According to r²SCAN, Na₂TaWO₆ (R32) has a density ρ of 7.21 g/cc, a formation energy ΔEcp relative to the most competing phases of 14 meV atom⁻¹, a cohesive energy of 6.09 eV/atom and a DOS(EF) of 0.17 per eV per atom.

According to r²SCAN, CuCd₂GaS₄ (Cm) has a density ρ of 4.62 g/cc, a formation energy ΔEcp relative to the most competing phases of 74 meV atom⁻¹ and a cohesive energy of 3.27 eV/atom.

At the r2SCAN+rVV10 level, Tl2InGaTe4 (I-42m) shows a density ρ of 7.21 g/cc, a formation energy ΔEcp relative to the most competing phases of 3 meV atom⁻¹ and a cohesive energy of 3.01 eV/atom.

According to r2SCAN+rVV10, SiTe (R3m) has a density ρ of 5.19 g/cc, a cohesive energy of 3.42 eV/atom and a DOS(EF) of 0.025 per eV per atom.

At the r²SCAN level, Mo2AlGe3 (P4mm) shows a density ρ of 8.06 g/cc, a formation energy ΔEcp relative to the most competing phases of 42 meV atom⁻¹, a cohesive energy of 4.58 eV/atom and a DOS(EF) of 0.43 per eV per atom.

At the r²SCAN level, TiPd₅Hg₂ (P4/mmm) shows a density ρ of 12.64 g/cc, a cohesive energy of 3.68 eV/atom and a DOS(EF) of 0.229 per eV per atom.

According to r²SCAN, Tl₃Sc₃Te₂Se₄ (C2/m) has a density ρ of 6.49 g/cc, a formation energy ΔEcp relative to the most competing phases of 13 meV atom⁻¹ and a cohesive energy of 4.07 eV/atom.

At the r²SCAN level, BeSiB₂As₄ (I4̄) shows a density ρ of 4.60 g/cc, a formation energy ΔEcp relative to the most competing phases of 77 meV atom⁻¹ and a cohesive energy of 4.16 eV/atom.

According to r2SCAN+U, LiNiO₂ (C2/m) has a density ρ of 4.84 g/cc and a formation energy ΔEcp relative to the most competing phases of 6 meV atom⁻¹. When LiNiO2 (layered, R-3m) is measured, the density is 4.7 g/cm³.

According to r2SCAN+rVV10, Ba₂Hf₂(O₂)F₁₀ (C2/m) has a density ρ of 6.29 g/cc, a formation energy ΔEcp relative to the most competing phases of 78 meV atom⁻¹ and a cohesive energy of 5.90 eV/atom.

At the HSE06 level, LaSmCu2O4 (R-3m) shows a density ρ of 5.76 g/cc and a formation energy ΔEcp relative to the most competing phases of 11 meV atom⁻¹.

At the r²SCAN level, Li₂CdCl₄ (P4₁22) shows a density ρ of 2.96 g/cc, a formation energy ΔEcp relative to the most competing phases of -2 meV atom⁻¹ and a cohesive energy of 3.12 eV/atom.

At the r²SCAN level, Hf₇TiO₁₆ (P4̄m2) shows a density ρ of 9.89 g/cc and a cohesive energy of 7.64 eV/atom.

According to r2SCAN+rVV10, Ti₂Ta₃ (R3̄m) has a density ρ of 12.02 g/cc, a formation energy ΔEcp relative to the most competing phases of 71 meV atom⁻¹, a cohesive energy of 6.90 eV/atom and a DOS(EF) of 1.30 per eV per atom.

According to r2SCAN+rVV10, AcMg2Bi2 (P-3m1) has a density ρ of 7.19 g/cc, a formation energy ΔEcp relative to the most competing phases of 45 meV atom⁻¹, a cohesive energy of 3.15 eV/atom and a DOS(EF) of 0.43 per eV per atom.

According to r²SCAN, Ti3SnC2 MAX phase (P63/mmc) has a density ρ of 5.97 g/cc, a formation energy ΔEcp relative to the most competing phases of -16 meV atom⁻¹, a cohesive energy of 6.32 eV/atom and a DOS(EF) of 0.33 per eV per atom. When it is measured, the density is 5.95 g/cm³ (theoretical density from lattice parameters).

At the r²SCAN level, Gd₅Y₃O₁₂ (I2₁2₁2₁) shows a density ρ of 6.69 g/cc, a formation energy ΔEcp relative to the most competing phases of 0 meV atom⁻¹ and a cohesive energy of 7.11 eV/atom.

At the r²SCAN level, BeB₂S₄ (I4̄) shows a density ρ of 2.66 g/cc, a formation energy ΔEcp relative to the most competing phases of 35 meV atom⁻¹ and a cohesive energy of 4.67 eV/atom.

At the r²SCAN level, Hf4S (P2/c) shows a density ρ of 11.75 g/cc, a formation energy ΔEcp relative to the most competing phases of 79 meV atom⁻¹, a cohesive energy of 6.36 eV/atom and a DOS(EF) of 0.52 per eV per atom.

According to r2SCAN+rVV10, NaLi₂In₃Se₃S₃ (I2₁2₁2₁) has a density ρ of 3.88 g/cc, a formation energy ΔEcp relative to the most competing phases of 38 meV atom⁻¹ and a cohesive energy of 3.51 eV/atom.

According to r²SCAN, RbPr₂LuRe₂O₁₂ (C2/c) has a density ρ of 5.54 g/cc and a formation energy ΔEcp relative to the most competing phases of 138 meV atom⁻¹.

According to r2SCAN+rVV10, Ba₃Sb (C2/m) has a density ρ of 4.45 g/cc, a formation energy ΔEcp relative to the most competing phases of 36 meV atom⁻¹, a cohesive energy of 3.17 eV/atom and a DOS(EF) of 0.35 per eV per atom.

According to r²SCAN, LiTi₆C₅O₂ (R3m) has a density ρ of 4.55 g/cc, a formation energy ΔEcp relative to the most competing phases of 13 meV atom⁻¹, a cohesive energy of 6.78 eV/atom and a DOS(EF) of 0.14 per eV per atom.

According to r²SCAN, BiScO₃ (R3c) has a density ρ of 7.27 g/cc, a formation energy ΔEcp relative to the most competing phases of 27 meV atom⁻¹ and a cohesive energy of 5.51 eV/atom.